Simulation summary

monoclinic zirconium oxide in P21/c, nearest-neighbor F_O–Ga_Zr pair, defect charge +1, S = 1/2, O position (3 × Zr, d_avg = 2.09 Å), ~C1 point symmetry by r2SCAN on HSE06 geometries (remark: a lower, rearranged state exists) => net spin on all the F atoms 0.00 electrons, net spin on all the Ga atoms -0.01 electrons, net spin on all the O atoms 1.04 electrons, net spin on all the Zr atoms -0.03 electrons
HfO2 in Pca21, F on O's site next to Mg on Hf's site, charge 0, spin 1/2, on the O site with 3 Hf at a mean 2.10 Å, about C1 symmetry by r2SCAN on HSE06 geometries (remark: this charge is never the stable one; the electron may be partly the host's own) => net spin on all the F atoms 0.00 electrons, net spin on all the Hf atoms -0.03 electrons, net spin on all the Mg atoms -0.01 electrons, net spin on all the O atoms 1.03 electrons
wurtzite GaN in P63mc, F on N's site next to Fe on Ga's site, charge +2, spin 5/2, about Cs symmetry by DD-PBE0 on HSE06 geometries => net spin on all the F atoms 0.07 electrons, net spin on all the Fe atoms 4.07 electrons, net spin on all the Ga atoms 0.11 electrons, net spin on all the N atoms 0.75 electrons
HfSiO4 in I41/amd, F on O's site next to Y on Hf's site, charge -1, spin 1/2, about Cs symmetry by PBEsol on HSE06 geometries (remark: this charge is never the stable one) => net spin on all the F atoms 0.00 electrons, net spin on all the Hf atoms 0.09 electrons, net spin on all the O atoms 0.42 electrons, net spin on all the Si atoms 0.49 electrons, net spin on all the Y atoms 0.00 electrons